According to r2SCAN, an O atom (bonded to 1 In, 1 Ga and 2 Zn at 1.87 to 2.09 Å) in amorphous InGaZnO4 of low density (5.24 g/cm³) (defect-free, quenched sample 6) (remark: such values missed their lab check; a learned potential made the glass) has an oxygen-17 quadrupolar coupling C_Q of 3.24 MHz and an asymmetry parameter η of the electric field gradient tensor of 0.18.